crystal  symmetry  functional  colour parameter L*  CIE a*  color parameter b*  CIELAB chroma
FeRhGa2  P4/mmm  r2SCAN meta-GGA  77  2  3  4
GeTe3  Pmm2  r²SCAN+rVV10  87  -4  -6  7
Pd8Zn2In  Immm  r2SCAN meta-GGA  82  -1  2  2
ZrAu2Zn2  Cmcm  r2SCAN meta-GGA  78  -1  5  5
La-Ti-Nb-Ir compound LaTiNbIr2  I-4m2  r2SCAN meta-GGA  77  -2  10  10
Mg-Cu compound MgCu5  Cmmm  r2SCAN meta-GGA  87  4  17  18
Sc-Rh-Pd-Bi compound ScRhPdBi  F-43m  r2SCAN meta-GGA  73  -6  3  6
yttrium hafnium niobium nitride (Y2HfNbN4)  P2/m  r2SCAN meta-GGA  80  -2  38  38
Nd-Mg compound NdMg12  I4/mmm  r2SCAN meta-GGA  91  1  -2  2
iridium platinum zinc germanide (IrPtZn4Ge2)  P-6m2  r2SCAN meta-GGA  76  1  0.00  1
Hf-Cu-Al compound HfCuAl  Imm2  r2SCAN meta-GGA  74  2  5  5
Sb4Te3  R-3m  r²SCAN+rVV10  88  1  -2  3